We ran PET-MAD-S 1.6 (machine-learned potential) on V2Ga3 (P-1) and found that its shear modulus (Hill average) is 62.75 GPa, its Young's modulus (Hill average) is 160.7 GPa, its Poisson's ratio (Hill average) is 0.281, its longitudinal speed of sound in a polycrystal is 5.329 km/s, its transverse speed of sound in a polycrystal is 2.942 km/s and its elastic Debye temperature is 402.6 K.
When Ni3Ga (I4/mmm) is calculated with PBEsol, the elastic constant C13 is 194.8 GPa, the elastic constant C33 is 237.7 GPa, the elastic constant C44 is 128.1 GPa, the Poisson's ratio (Hill average) is 0.345, the longitudinal speed of sound in a polycrystal is 5.720 km/s and the transverse speed of sound in a polycrystal is 2.783 km/s.
When WNb$_{2}$S$_{4}$Se$_{2}$ (P3m1) is calculated with r²SCAN+D3(BJ), the density of states within about 0.2 eV of the Fermi level is 0.653 states/eV per atom.
We ran PET-OMat-S (machine-learned potential) on ZrTiSi$_{3}$ (Cmmm) (remark: without LO-TO splitting) and found that its top optical phonon is 427 cm-1.
When MnPd6In (I4mm) is calculated with PBEsol, the density of states within about 0.4 eV of the Fermi level is 0.787 states/eV per atom, the spin polarisation near the Fermi level is 7.37 % and the largest spin moment on one atom is 3.865 μB.
We ran mBEEF on Ag$_{2}$Ir$_{5}$ (I4/mmm) (remark: doubtful: it includes the strain energy of another functional's geometry) and found that its energy of formation is 0.2 eV/atom.
We ran PBEsol on SrIn$_{2}$O$_{4}$ (Ama2) (+1.5% biaxial strain in the (001) plane) and found that its hole mass (harmonic mean over directions) is 1.190 m_e, its energy relative to the unstrained cell is 2.281 meV/atom and its mean in-plane stress, positive in tension is 1.411 GPa.
When MnPtS2 (R-3m) (spins ferromagnetic) is calculated with r2SCAN, the density of states within about 0.4 eV of the Fermi level is 0.439 states/eV per atom, the spin polarisation near the Fermi level is -1.40 % and the largest spin moment on one atom is 2.164 μB.
When Pb$_{7}$S$_{3}$SeTe$_{3}$ (R3m) (-4.5% biaxial strain in the (10-10) plane, other dimensions held) is calculated with r2SCAN, the energy relative to the unstrained cell is 50.74 meV/atom and the mean in-plane stress, positive in tension is -6.555 GPa.
When TaTiRu$_{2}$ (Pmma) (+1.5% biaxial strain in the (010) plane) is calculated with PET-MAD-S 1.6 (machine-learned potential), the volume is 16 Å³/atom.
We ran PBEsol on Ir$_{3}$PtNi$_{2}$ (P3m1) and found that its density of states within about 0.2 eV of the Fermi level is 1.582 states/eV per atom, its spin polarisation near the Fermi level is -32.30 %, its largest spin moment on one atom is 0.667 μB and its orbital moment of the most magnetic element is 0.058 μB.
We ran PET-OMat-S (machine-learned potential) on RhCo2Cu2Al (Imm2) and found that its volume is 12 Å³/atom.
We ran r²SCAN+D4 on InSH (Pm) (-2% uniaxial strain along [001]) and found that its mean electron mass is 0.33 m_e.
When CrB-type NbB (Cmcm) (+1% biaxial strain in the (010) plane) is calculated with PBEsol, the density of states within about 0.2 eV of the Fermi level is 0.236 states/eV per atom, the mean Fermi velocity is 5.823 10⁵ m/s, the energy relative to the unstrained cell is 4.271 meV/atom and the mean in-plane stress, positive in tension is 6.208 GPa.
We ran PBEsol+DMFT on TiAl2 (I41/amd) (+1.5% biaxial strain in the (001) plane, other dimensions held) and found that its largest lasting moment of a d shell in the paramagnet is 0.105 μB, its largest instantaneous moment of a d shell is 1.651 μB and its mass enhancement of the quasiparticles is 1.156.
When RuF₂Br₂ (Cmmm) is calculated with rVV10 (remark: not the ground state), the energy of formation is -1.2 eV/atom.